Ag2 Ge1 Se4 Zn1 [#121] by r²SCAN+rVV10 → shear modulus G 16 GPa, tensile modulus 44 GPa